Within DFT-PBEsol, Ge5Si (P3m1) (-1% biaxial strain parallel to (0001)) is found to have a strain energy of 2.563 meV/atom and a half-trace of the in-plane stress tensor (compression negative) of -1.843 GPa.

Within DFT-PBEsol, CdZnSeTe (R3m) (+0.5% axial strain in the [1-100] direction) is found to have a strain energy of 0.087 meV/atom and a uniaxial normal stress (compression negative) of 0.278 GPa.